1. OH-terminated α-cristobalite SiO2(101) bearing 4.9 single Si–OH groups per square nanometer, Sb atom (in C2H5OSb; bonded to O, and to O of the surface) of the adsorbed product of the step O-Sb(OEt)2* + H → O-Sb(OEt)* + EtOH (earlier: Sb(OEt)3 binds at O-H and loses OEt as EtOH), coverage 0.61 per nm²: r²SCAN ΔSCF on r²SCAN+rVV10 geometries (remark: not checked against measurements; the product may have lower forms; less sure, as electrons probably drifted into a level that the hole pulls down; about the mean of a spin-split line) core-level Sb 3d5/2 binding-energy shift (relative to Sb bonded to 3 O in gaseous Sb(OEt)3) -0.27 eV, final-state (screening) part of the Sb 3d5/2 shift (relative to Sb bonded to 3 O in gaseous Sb(OEt)3) -0.56 eV